Simulation summary

At the r²SCAN, over all directions level, BiScTe3 in R3m shows an effective mass of electrons of 0.91 m₀.
According to r2SCAN meta-GGA, lanthanum beryllium aluminum sulfide (La3BeAlS7) in P6_3 has a formation energy of -2.0 eV/atom.
At the r2SCAN meta-GGA level, nickel tantalate (NiTa2O6) in P4_2/mnm shows a formation energy of -2.7 eV/atom.
According to r2SCAN meta-GGA, lithiowodginite (Ta3LiO8) has a D_calc of 8.18 g/cc, a formation energy ΔEcp relative to the most competing phases of -10 meV per atom and an atomization energy per atom of 7.05 eV/atom.
Experiment gives In(OH)3 (Im-3) a formation enthalpy of -895 kJ/mol (298 K). At the r2SCAN meta-GGA level, indium trihydroxide (In(OH)3) in R-3 shows a formation energy of -1.4 eV/atom.
At the r²SCAN+rVV10 level, gallium aluminum nitride (GaAl2N3) in Cm shows a formation energy of -1.4 eV/atom.
According to HSE06 hybrid DFT, Rb3PbNb4(PO4)8 in Cm (remark: the magnetic order is undecided) has a magnetization M of 0.0 μB/atom.
At the r²SCAN+rVV10 level, lanthanum palladium selenide (La5PdSe4) in I4/mmm shows a cell volume per atom of 28 Å3/atom.
At the r²SCAN+rVV10 level, the (001) surface of rubidium neodymium copper sulfide (RbNd2CuS4) in Cmcm shows a surface energy of 0.6 J/m2.
According to r²SCAN, against HSE06's band edges, the point defect Cu_Hg in HgAgPO4 in Fdd2 has a donor level below the CBM of 1.59 eV, an energy of the defect's acceptor level (E_VBM = 0) of 1.79 eV and an ionisation energy of the defect's deepest level with respect to the closer band edge of 0.28 eV.
At the r2SCAN meta-GGA level, double perovskite ReCaSr2O6 (remark: the magnetic order is undecided) shows a highest magnetic moment on any atom of 0.43 μ_B, a magnetization of 0.08 T, an absolute spin polarisation at the Fermi level of 100 % and an energy of the lowest non-ferromagnetic order relative to the ferromagnetic state of 2 meV per magnetic atom.
According to HSE06 hybrid DFT, yttrium bismuth vanadium oxide (YBi7V24O72) in C2 has a computed E_gap with SO coupling of 3.77 eV.
According to HSE06, as a correction to r²SCAN+rVV10, the (110) surface of BiOS in Cmce (remark: about 0.4 eV less on a face of like energy) has a HSE06-calculated ionization energy (IE) of 4.36 eV and an E_vac − E_CBM (HSE06, most stable face) of 3.29 eV.
At the DD-r²SCANH with spin-orbit coupling level, Ruddlesden-Popper distrontium titanate in I4/mmm shows a difference between the lowest direct and fundamental band gaps (E_dir − Eg) in DD-r2SCANH of 0.16 eV.
According to HSE06 hybrid DFT, NaLuTi2O6 in Pmc21 has a computed min. direct gap of 4.60 eV.
According to r²SCAN+rVV10, the (20-1) surface of yttrium hafnium nitride (Y2Hf2N3) in C2/m has an E_vac − EF of 3.1 eV.